Simulation summary

tetragonal CrBr2 (001) in P42/mnm, No. 136, 9.4 Å slab
functional: vdW-DF-cx
vacuum work function: 4.9 eV

tetragonal Zr4CoPd (101) in P4/mcc, No. 124, 6.2 Å slab
functional: SG4
vacuum work function: 3.5 eV

La5ScZn4, thin (110)-oriented layer, thickness ≈ 8 Å, Cu substituted for the outermost Zn
functional: PBEsol
vacuum work function: 2.9 eV

tetragonal Hf2In5 (100) in P4/mbm, No. 127, 5.1 Å slab
functional: TASK
vacuum work function: 4.1 eV

rhombohedral La4Te3S (11-20) in R-3m, No. 166, 8.7 Å slab
functional: r²SCAN
vacuum work function: 2.6 eV

monoclinic ScHf5C6 (010) in C2/m, No. 12, 4.9 Å slab
functional: optB88-vdW
vacuum work function: 3.7 eV

NbPdGa in I4mm, (110) surface, 6.1 Å film
functional: HSE06
vacuum work function: 4.3 eV

fluorite-type PtAl2 (311), 10.7 Å slab
functional: BEEF-vdW
vacuum work function: 4.6 eV

tetragonal W5As4 (110) in I4/m, No. 87, 13.6 Å slab
functional: r2SCAN+SOC
vacuum work function: 4.1 eV

CrGeO4 in I41md, (110) surface, 8.8 Å film
functional: LDA
vacuum work function: 6.6 eV

USn3 in Pm-3m, (111) surface, 5.2 Å film
functional: LDA
remark: not the ground state
vacuum work function: 4.3 eV

Mn2Ir, thin (010)-oriented layer, thickness ≈ 7 Å, Co substituted for the outermost Ir
functional: PBEsol
remark: doubtful
vacuum work function: 4.2 eV

cubic Hf6In2S (111) in Fm-3m, No. 225, 21.0 Å slab
functional: r²SCAN
vacuum work function: 4.0 eV

hexagonal Ta2Co3Sn (10-10) in P63/mmc, No. 194, 8.6 Å slab
functional: r2SCAN+rVV10
vacuum work function: 4.6 eV

monoclinic Pd4Cu3Sn2 (100) in C2/m, No. 12, 8.0 Å slab
functional: PBEsol
vacuum work function: 4.5 eV

orthorhombic TaPt2Ni (100) in Pmmn, No. 59, 4.4 Å slab
functional: HSE06
vacuum work function: 5.1 eV